First-principles data

crystal  system  method  remark  result
HF on clean β-Si<sub>3</sub>N<sub>4</sub>(0001)  coverage 0.67 per nm², reacted: split into F (on Si) and H (on N), 1 F-H bond opened  r2SCAN+rVV10  the surface is metastable, as it has a lower form  shortest F-Si bond length between adsorbate and surface 1.57 Å; shortest H-N bond length between adsorbate and surface 1.01 Å
gas-phase dissociative electron attachment e⁻ + Sn(OH)(dmap) → Sn(OH) + dmap⁻  dmap: 1-dimethylamino-2-propoxo  B2GP-PLYP-D3(BJ)//ωB97X-D3(BJ)  not checked against measurements  0 K thermochemical limit for the reaction 2.49 eV
gallium mononitride  point defect Co<sub>i</sub>, charge +1, spin 1, about C3v symmetry, nucleus: N with 4 Ga at 1.94 to 1.96 Å, 5.55 Å from the atom with the most spin, mean of 3 alike  r2SCAN on HSE06 geometries  -  ¹⁴N nuclear quadrupole coupling constant 0.07 MHz; integrated spin magnetization in the atom's Voronoi volume 0.004 electrons
cleavage of the Hf–O bond of the hafnium silicate cluster model Hf(OH)<sub>3</sub>-OSi(OH)<sub>3</sub> by OH⁻ in water  3 extra explicit H2O, [etchant] = 1 M, hydrolysis pathway  ωB97M-V/SMD//B3LYP-D4  this method missed its lab check; includes the metal's uptake of water; the metal may hold too few waters; forms with a further bridge, which can be much lower, were left out  electronic energy ΔE of the prereaction complex referenced to the free reactants -185.3 kJ/mol; TS electronic energy relative to free reactants (Hf-O bond breaking) -133.0 kJ/mol; E<sub>el</sub>(product complex) − E<sub>el</sub>(separated reactants) -160.5 kJ/mol
bare Cu(111)  Br atom (bonded to B, and to Cu of the surface; one of 3 alike) of intact adsorbed BBr3, coverage 1.14 per nm²  r2SCAN ΔSCF on r2SCAN+rVV10 geometries  its lab check passed, but had no case like this; at best metastable, as a reacted form is lower  Br 3d5/2 XPS peak position on a Fermi-referenced binding-energy scale calibrated with one measured line 69.34 eV
amorphous gallium zinc oxide with an atomic Ga:Zn ratio of 5:1  Ga atom (neighbours O at 1.84, 1.89, 1.95, 2.01 and 2.02 Å; nearest metal Ga at 2.81 Å; 4.15 Å from the defect) at an O vacancy (charge +1; the missing O was bonded to 2 Ga and 2 Zn; nearest metals Ga at 1.8 Å, Zn at 2.0 Å, Zn at 2.2 Å, Ga at 2.3 Å and Ga at 3.2 Å)  HSE06 on r2SCAN geometries  a learned potential made the glass; this form is never the stable one in HSE06  local s spin magnetization inside the PAW sphere 0.005 electrons; on-site p spin magnetisation within the PAW radius 0.005 electrons; on-site d spin population (PAW sphere) 0.001 electrons
OH-terminated a-SiO<sub>2</sub>, 4.1 OH/nm²  etch step (*O)3SiF + HCl(g) → (*O)2SiClF + *OH (HCl breaking the Si-O back bond), 1.45 nm² cell, Si site starting with one 1.59 Å bond to F and 1.60, 1.63 and 1.63 Å bonds to O  ωB97M-V//r2SCAN+rVV10 with a CCSD(T) cluster correction  r2SCAN+rVV10 missed its lab check on barriers; one patch of a glass that a learned potential made; one site of one small amorphous model; the reference surface relaxed to a lower form; the surface is metastable, as it has a lower form  activation energy from the adsorbed state 1.55 eV; energy of the TS referenced to the separated reactants 1.19 eV; activation barrier in the reverse direction 1.63 eV
substitutional Ga atom in the top layer of Pt(111)  -  RPBE on rescaled rev-vdW-DF2 geometries  the same calculation in rev-vdW-DF2 missed its lab check on pure metals  substitutional incorporation energy (Ga source: gaseous GaH<sub>3</sub> minus 3/2 H<sub>2</sub>, Pt sink: crystalline Pt) -2.88 eV; segregation energy E<sub>seg</sub> with respect to the same type of site at a depth of 4.6 Å (negative if this site is favoured) -0.01 eV
germanium  B<sub>Ge</sub>–H<sub>i</sub> complex, most stable configuration of each charge state  HSE06 hybrid DFT  -  formation energy change ΔE<sub>form</sub> of the defect in charge state 0 for a -1.5% hydrostatic change in cell volume -70 meV; formation energy change ΔE<sub>form</sub> of the defect in charge state 0 for a +1.5% hydrostatic change in cell volume 67 meV; ΔE<sub>f</sub> at -2% biaxial strain in the (001) plane, lowest-energy defect orientation, q = 0 -128 meV; ΔE<sub>f</sub> at +2% biaxial strain in the (001) plane, lowest-energy defect orientation, q = 0 113 meV; formation energy at -1% strain under [110] uniaxial stress relative to the unstrained crystal, charge state 0, energetically most favourable orientation -49 meV; formation energy at +1% strain under [110] uniaxial stress relative to the unstrained crystal, charge state 0, energetically most favourable orientation 9 meV
gas-phase dissociative electron attachment e⁻ + SnH(NMe2) → Sn(NMe2) + H⁻  -  B2GP-PLYP-D3(BJ)//ωB97X-D3(BJ)  not checked against measurements  0 K thermochemical limit for the reaction 2.12 eV
Si(OEt)4 adsorbed on bare β-Ga2O3(010)  intact molecule, surface coverage 0.73 nm^-2  rev-vdW-DF2//r2SCAN+rVV10  not checked against measurements; the surface is metastable, as it has a lower form; a bond of the surface opens  adsorption energy (negative if bound) -3.06 eV
aqueous Mo-O scission with Cl⁻ as the etching species (MoO<sub>2</sub>(OH)-OMoO<sub>2</sub>OH cluster for MoO<sub>3</sub>)  3 additional explicit water molecules, 1 M etchant, pathway in which the metal first binds the incoming group  LC-ωPBE-D3(BJ)/SMD//B3LYP-D4  this method missed its lab check; the metal has fewer neighbors than in many solids, so may react far more easily than its film; the metal may hold too few waters; ωB97M-V's barriers on metals are below measured ones; forms with a further bridge, which can be much lower, were left out  maximum Gibbs energy rise from the reactants or any minimum to a later transition state at 25 °C 35.0 kJ/mol; log₁₀(k<sub>TST</sub>/s⁻¹) per bond (25 °C, [etchant] = 1 M) 6.7
isolated neutral N–Rh diatomic system  lowest-energy electronic solution found, head-on encounter, energy as E<sub>CM</sub>  scalar-relativistic PBE0  not checked against measurements  distance of closest approach at 1000 eV 0.4266 Å; distance of closest approach at 3000 eV 0.2772 Å
amorphous InGaZnO4  Zn atom (bonded to 5 O; to 4 O without the defect; 3.82 Å from the defect) at interstitial H (charge -1; as H on metal; nearest metals Zn at 1.8 Å, In at 1.8 Å, In at 2.6 Å, In at 3.2 Å and Ga at 3.3 Å)  r2SCAN meta-GGA  not checked against measurements; a learned potential made the glass; usually not the lowest form at this charge; includes a lasting rearrangement of the glass; without the cell's charged background, about 0.2 eV higher per unit of positive charge; with the core hole its sign may differ  initial-state Zn 1s core-level shift (CLS) from the mean Zn binding energy in the defect-free film 0.03 eV; initial-state ΔBE(Zn 1s) vs. the same atom without the defect -0.43 eV
amorphous Si<sub>2</sub>N<sub>2</sub>O slab bearing NH<sub>2</sub> (1.7 nm⁻²), OH (3.4 nm⁻²) and NH (3.4 nm⁻²)  reaction O-H* + PH2(tBu) → O-PH(tBu)* + H2 (PH2(tBu) = (tert-butyl)phosphine), 1.18 nm² surface unit cell  ωB97M-V//r2SCAN+rVV10  not checked against measurements; its edge-sharing tetrahedra may be unusually reactive; one patch of a glass that a learned potential made; the gaseous product is hardly bound there; the slab has a lower form  E(adsorbed products) − E(separated reactants) -0.14 eV
an isolated pair of neutral Y and Lu atoms  lowest electronic state found, spin-unrestricted  scalar-relativistic MP2  less sure, as one determinant describes the pair poorly; unlike r2SCAN's  net number of unpaired electrons at 2.6 Å 2
a shorted capacitor of tetragonal (P4mm) PbTiO3 (001) between Pd(001) electrodes  16 cation planes thick, ending in TiO2 below and PbO above, fcc Pd strained to fit the film, abrupt single-domain model, polarized away from the top interface  PBEsol on r2SCAN+rVV10 geometries  not checked against measurements; carriers spilled into the film in r2SCAN+rVV10, so barriers and fields reflect a pinned band edge, not the interface  E<sub>⊥</sub> in the film (normal to the film plane, negative if opposing P) -4.4 MV/cm
tetragonal Hf<sub>0.5</sub>Zr<sub>0.5</sub>O<sub>2</sub> (P42/nmc) whose O sites are 6.25% vacant, uncompensated  zero pressure, one Hf<sub>16</sub>Zr<sub>16</sub>O<sub>60</sub> SQS  DFT (PBEsol)  not checked against measurements  average high-frequency dielectric constant ε<sub>∞</sub> 6.60
[Cu(C<sub>5</sub>H<sub>7</sub>NO<sub>4</sub>)(H<sub>2</sub>O)<sub>3</sub>] in water  square pyramidal, doublet, ligand bound by 1 amine N and 1 carboxyl O; ligand, in any protonation state: L-glutamate  ωB97M-V/SMD//B3LYP-D4 with 12 explicit outer waters  -  intrinsic atomic orbital charge summed over the explicit outer waters -0.09 e
interstitial of S within the atomic layer of unsupported monolayer 2H-MoSSe (Janus)  -  r2SCAN+rVV10  the same atoms are lower as another defect; not checked against measurements  formation enthalpy of the neutral defect relative to α-S 4.97 eV
CHC on Al/Sc-terminated Al<sub>3</sub>Sc(111) with 13.8 preadsorbed Al atoms/nm²  1.16 nm² surface supercell  rev-vdW-DF2  this method missed its lab check on clean surfaces  formation energy relative to CH<sub>4</sub>(g) and H<sub>2</sub>(g) 2.89 eV; ΔΔE_ads vs. clean surface (positive = weaker binding) -0.08 eV
amorphous indium zinc oxide with an atomic In:Zn ratio of 2:1  O atom (bonded to 3 In and 1 Zn; 2.82 Å from the defect) at an O vacancy (charge +2; the missing O was bonded to 3 In; nearest metals In at 2.2 Å, In at 2.4 Å, In at 2.6 Å, In at 3.2 Å and Zn at 3.3 Å)  LAK on r2SCAN geometries  such values missed their lab check; a learned potential made the glass; the sign means little, as η is near 1  C_Q(¹⁷O) -2.57 MHz
Mo(110)-(2×1) with 0.5 ML of O in threefold hollow sites  Si atom (bonded to 2 H, and to 3 Mo of the surface) of intact adsorbed Si2H6, 0.89 nm⁻² coverage  r2SCAN ΔSCF on r2SCAN+rVV10 geometries  its lab check passed, but had no case like this; partly dissociated, with a bond stretched by over 18%  Si 2p3/2 XPS peak position on a Fermi-referenced binding-energy scale calibrated with one measured line 99.39 eV
clean AlN(10-10) with adsorbed ZrCl<sub>4</sub>  intact molecule, surface coverage 1.08 nm^-2  rev-vdW-DF2//r2SCAN+rVV10  not checked against measurements  adsorption energy (negative if bound) -4.86 eV